Compound	Space group	System	Method	Remark	Result
ordered Mo0.5W0.5O3	P4mm	-	GGA-PBEsol	doubtful	minimum first-shell coordination distance d_min of O 1.701 Å
NaLiAs2Se4	Cm	+1% uniaxial strain along [010]	LDA	-	calculated bandgap 0.5 eV